First-principles data

formula	case	theory	remark	result
AP-stacked bilayer PtSe2 along the sliding path from AbC AcB to AbC BaC	anion sites in capitals, lowest plane first, at a biaxial strain of -4%	optB86b-vdW	not checked against measurements; sensitive to the choice of valence shells	shear DW energy (FK model) 0.775 eV/nm; energy per unit length of a tensile strain soliton (FK model) 1.352 eV/nm; tensile domain-wall width w from the Frenkel-Kontorova (FK) model 5.01 nm
zinc-blende Ge0.5Si0.5	W dopant on a Ge site (WGe), ordered structure, neutral charge state, 2 unpaired electrons, defect concentration 1×10²⁰ cm⁻³	r2SCAN + T-matrix and Boltzmann transport	this method missed its lab check; leaves out scattering by the defect's spin or reorientation; the real, disordered material conducts heat much less well	lattice contribution to thermal conductivity at 300 K including boundary scattering with L_b = 20 nm 7.42 W/m·K; lattice contribution to thermal conductivity at 300 K including boundary scattering with L_b = 100 nm 14.4 W/m·K; lattice contribution to thermal conductivity at 300 K including boundary scattering with L_b = 1000 nm 23.9 W/m·K
amorphous ternary oxide containing gallium and zinc in a mole ratio of 5 to 1	Ga atom (neighbours O at 1.84, 1.86 and 1.89 Å; nearest metal Ga at 2.96 Å; 1.66 Å from the defect) with the most spin in its sphere at an O vacancy (charge +1; the missing O was bonded to 3 Ga; nearest metals Ga at 1.7 Å, Ga at 1.9 Å, Ga at 2.1 Å, Ga at 2.8 Å and Zn at 3.1 Å)	LAK on r2SCAN geometries	a learned potential made the glass; this form is never the stable one in HSE06	local s spin magnetization inside the PAW sphere 0.096 electrons; p-orbital spin population in the atom's PAW sphere 0.100 electrons; d-projected spin population within the atomic PAW sphere 0.010 electrons
Mo in place of one Si atom 0.3 Å below the Si-terminated C49-TiSi2(021) surface	axes a < c < b	BEEF-vdW on rescaled rev-vdW-DF2 geometries	the same calculation in rev-vdW-DF2 missed its lab check on pure metals; the real surface would probably be partly covered by its own adatoms	E_sub (Mo replacing Si, solid Mo and Si as references) 1.77 eV; segregation energy relative to the equivalent site 5.1 Å below the surface (negative if this site is favored) -0.35 eV